Relaxed structures from a DFT study of the gas-phase protolysis MoF6 + CH3C(O)OH → Mo(CH3C(O)O)F5 + HF

They can include metastable forms and fragments. Learned potentials proposed many of the starting structures.

A free molecule (2 C, 5 F, 3 H, 1 Mo and 2 O atoms, singlet), relaxed in ωB97X-D3(BJ):
13
pbc="F F F"
Mo 0.567 -0.904 1.234
C -1.064 0.947 -1.411
H -1.359 1.606 -2.236
H -1.363 -0.092 -1.618
H -1.559 1.256 -0.478
C 0.422 1.017 -1.229
O 1.22 1.681 -1.8
O 0.861 0.14 -0.218
F 0.041 -1.911 2.665
F -0.688 0.324 1.792
F -0.713 -1.826 0.282
F 1.806 -2.149 0.754
F 1.828 -0.087 2.264

The products' complex (2 C, 6 F, 4 H, 1 Mo and 2 O atoms, singlet), relaxed in ωB97X-D3(BJ):
15
pbc="F F F"
Mo 0.204 -0.895 1.526
F 1.962 0.4 -1.882
F 0.241 -1.781 3.13
F -1.541 -0.607 1.945
F 1.111 0.304 2.555
F 1.769 -0.812 0.511
F 0.231 -2.626 0.956
C -1.099 1.23 -1.629
H -1.719 0.608 -2.286
H -0.2 1.558 -2.174
H -1.647 2.117 -1.283
C -0.639 0.442 -0.461
O -0.679 -0.829 -0.4
O -0.14 0.97 0.588
H 2.145 -0.078 -1.097
